Compound  Symmetry  System  Method  Result
TaBAsO  P4/nmm  on the lattice of VBAsO  vdW-DF-cx  theoretical electronic band gap 0.00 eV
BLaRh3  Pm-3m, cubic  -  r2SCAN+rVV10  density of electronic states g(E) within roughly 0.2 eV on either side of the Fermi level 0.709 states/eV per atom; Voigt–Reuss–Hill shear modulus 69.28 GPa; E_VRH 184.6 GPa; C11 320.2 GPa; C12 115.7 GPa; C44 53.14 GPa
BiClS  Pnma, orthorhombic  on the lattice of BiSBr  PBEsol+D3(BJ)  electron effective mass 0.45 m₀
AsBiIn2  P-4m2, tetragonal  on the lattice of In2BiSb  DFT (PBEsol)  C44 20.44 GPa; Poisson's ratio (Voigt–Reuss–Hill average) 0.235; isotropic aggregate V_P 2.877 km/s; shear sound speed (polycrystalline) 1.694 km/s; Debye temperature from elastic constants 168.8 K
CrNi3S4  P-43m, cubic  -  DFT (PBEsol)  density of electronic states g(E) within roughly 0.2 eV on either side of the Fermi level 1.060 states/eV per atom; electron spin polarization in an energy window around E_F -8.76 %; Voigt–Reuss–Hill shear modulus 10.49 GPa; E_VRH 29.84 GPa; C11 123.1 GPa; C12 34.42 GPa
ordered CsTa0.25Nb0.75N2  P-4, tetragonal  -  r2SCAN meta-GGA  V/N 21.3 Å³ per atom
wolframite-type ScNbO4  P2/c  -  MACE-MPA-0 (machine-learned potential)  bulk elastic modulus 156 GPa
ReTa2  I4/mmm, tetragonal  on the lattice of Ta2Cr  r2SCAN meta-GGA  bulk elastic modulus 329 GPa